Calculated properties

- Sr2Pd2Pt2P3 (space group I-4m2): r²SCAN bulk modulus 118 GPa
- Sr2LaPt (space group P4/nmm): r²SCAN elastic stiffness constant C11 53.9 GPa, elastic stiffness constant C12 20.0 GPa, elastic stiffness constant C13 13.2 GPa, elastic stiffness constant C33 32.8 GPa, elastic stiffness constant C44 11.7 GPa, elastic stiffness constant C66 14.9 GPa
- TlPaTeO6 (space group P-31c): r2SCAN shifted to the HSE06 gap RI (long-wavelength limit) 1.93, clamped-ion dielectric permittivity ε(∞) 3.73, real refractive index (589 nm) 1.98, long-wavelength refractive-index anisotropy 0.111, birefringence (λ = 589 nm) 0.118, V-number 24
- Pd4Pt4Te (space group I4/mmm): r²SCAN average volume of palladium atoms by Bader partitioning 14.5 Å3, average volume of platinum atoms by Bader partitioning 16.6 Å3, average volume of tellurium atoms by Bader partitioning 17.0 Å3
- FrF3 (space group P212121): r2SCAN+SOC spin splitting of the valence band 24 meV, spin-splitting parameter α of the valence band 0.18 eV Å, spin splitting of the conduction band 0.00 meV
- V6MoAl (space group Pm-3): r²SCAN plasma frequency ωp 2.78 eV, root-mean-square Fermi velocity 2.05 ×10⁵ m/s, ρ0λ product 14.0 ×10⁻¹⁶ Ω m²
- CaGdAl3O7 (space group P2_1): r²SCAN Gd local moment 6.88 μ_B
- C15H14N2O6 (space group P-1): r2SCAN+rVV10 atomic volume 9 Å³/atom
- Sc3In2Al (space group P4/mmm): r²SCAN electric field gradient (EFG) Vzz at indium nuclei -12.9 ×10²¹ V/m², EFG asymmetry (In) 0.00, absolute value of eQV_zz/h at the indium nucleus 241 MHz, maximum indium nuclear quadrupole resonance (NQR) frequency 40.2 MHz, electric field gradient (EFG) Vzz at aluminum nuclei -2.58 ×10²¹ V/m², EFG asymmetry (Al) 0.00
- CsWBr6 (space group R3m): r2SCAN+U+rVV10 atomic volume 37 Å³/atom
- Cr3BO6 (space group Pnma): r2SCAN+U bulk modulus 219 GPa
- Na2TiSe3 (space group P2_1/m): r²SCAN effective mass of holes in the b direction 0.49 m_0, hole mass along an axis tilted 9° from [101] 1.3 m_0, hole mass along an axis tilted 8° from [10−1] 1.6 m_0
- Sr3Ga3Al8 (space group Immm): r²SCAN average Bader charge of Sr 1.27 e, average Bader charge of Ga -0.82 e, average Bader charge of Al -0.17 e
- Zn2MnTe3 (space group P3m1): r2SCAN+rVV10 shifted to the HSE06 gap calculated optical absorption onset relative to Eg 0.14 eV, energy at which direct absorption first reaches 10 per micrometre 3.03 eV, absorption coefficient at 589 nm from direct transitions 0.00 per μm, limiting efficiency of a 0.5-micrometre-thick solar cell based on the direct absorption spectrum 12.8 %
- TaPd3Zn2 (space group P4/mmm): r²SCAN hyperbolic window width 0.00 eV, avg. Im ε_inter for λ from 800 to 2500 nm 38
- Na3V5O14 (space group P31m): r²SCAN atomic volume 14 Å³/atom
- Rb4Pm3HoS8 (space group R-3m): r2SCAN+rVV10 CBM effective mass 0.63 m_0
- MnPaCl6 (space group P-31m): r2SCAN+U+rVV10 average Bader charge of Mn 1.43 e, average Bader charge of Pa 2.47 e, average Bader charge of Cl -0.65 e
- YbClF (space group P4/nmm): r²SCAN electric field gradient (EFG) Vzz at ytterbium nuclei 1.39 ×10²¹ V/m², EFG asymmetry (Yb) 0.00, electric field gradient (EFG) Vzz at chlorine nuclei -2.01 ×10²¹ V/m², EFG asymmetry (Cl) 0.00, absolute value of eQV_zz/h at the chlorine nucleus 3.97 MHz, maximum chlorine nuclear quadrupole resonance (NQR) frequency 1.98 MHz
- Au2P3 (space group C2/m): r²SCAN number of 5d electrons per gold atom in filled states 9.6, occupied Au 5d band center relative to the Fermi level -4.47 eV, number of 3p electrons per phosphorus atom in filled states 3.5, occupied P 3p band center relative to the Fermi level -5.05 eV
- K3ReO2(CN)4 (space group P-1): r²SCAN Pugh's ratio B/G 2.59, longitudinal sound velocity 3.45 km/s, speed of sound (transverse waves) 1.74 km/s, Debye-averaged speed of sound 1.95 km/s, TD 217 K, amorphous limit of the lattice thermal conductivity 0.54 W/m-K
- In2TaCl6 (space group I4/mmm): r2SCAN+rVV10 CBM effective mass 1.80 m_0
- MnH2P2O7 (space group C2/c): r2SCAN+U shifted to the HSE06 gap energy at which direct absorption first reaches 1 per micrometre 6.58 eV, calculated optical absorption onset relative to Eg 0.76 eV, energy at which direct absorption first reaches 10 per micrometre 8.30 eV, absorption coefficient at 589 nm from direct transitions 0.00 per μm, limiting efficiency of a 0.5-micrometre-thick solar cell based on the direct absorption spectrum 0.0 %
- C14H14O5 (space group P-1): r2SCAN+rVV10 number of 2p electrons per carbon atom in filled states 2.7, C 2p-band center vs. VBM (occupied states) -4.92 eV, number of 1s electrons per hydrogen atom in filled states 0.7, H 1s-band center vs. VBM (occupied states) -5.14 eV, number of 2p electrons per oxygen atom in filled states 4.4, O 2p-band center vs. VBM (occupied states) -4.17 eV
- MnPdPtZn (space group I-4m2): r²SCAN number of 3d electrons per manganese atom in filled states 5.5, occupied Mn 3d band center relative to the Fermi level -3.46 eV, number of 4d electrons per palladium atom in filled states 9.5, occupied Pd 4d band center relative to the Fermi level -3.54 eV, number of 5d electrons per platinum atom in filled states 9.2, occupied Pt 5d band center relative to the Fermi level -3.71 eV
- SrCa2MoO6 (space group P2_1/c): r2SCAN+SOC spin splitting of the valence band 0.00 meV, spin-splitting parameter α of the valence band 0.00 eV Å, spin splitting of the conduction band 0.00 meV, coefficient α of the linear-in-k spin splitting in the conduction band 0.00 eV Å
- C18H17BrN2O2 (space group P21): HSE06 calculated electronic band gap 4.1 eV
- Ti2PdSi2 (space group P4/mbm): r²SCAN plasma frequency ωp 2.21 eV, root-mean-square Fermi velocity 2.34 ×10⁵ m/s, ρ0λ product 26.2 ×10⁻¹⁶ Ω m², lowest free-carrier plasma energy 1.99 eV, maximum Drude plasma frequency 2.32 eV, resistivity × MFP along the best axis 22.6 ×10⁻¹⁶ Ω m²
- ThInH (space group Cmcm): r²SCAN ρλ along the worst axis 41.6 ×10⁻¹⁶ Ω m²
- HfV2O6 (space group Cm): r2SCAN+U elastic stiffness constant C44 90.9 GPa, elastic stiffness constant C55 96.7 GPa, elastic stiffness constant C66 48.2 GPa, elastic stiffness constant C15 2.9 GPa, elastic stiffness constant C25 -24.2 GPa, elastic stiffness constant C35 -46.5 GPa
- ZnBi (space group P6_3/mmc): r2SCAN+rVV10 real part of the dielectric function at 633 nm -15, imaginary part of the dielectric constant at a wavelength of 633 nm 21
- K3PmDy2O6 (space group C2/m): HSE06 (remark: 4f levels left out) calculated lowest direct bandgap 5.50 eV